[WC] PdIrCa3Sr2 (#2) (remark: doubtful: it includes the strain energy of another functional's geometry): enthalpy of mixing ΔH_mix from the C2/m end members Sr2Ca3Ir2 and Sr2Ca3Pd2 = -11.15 meV atom⁻¹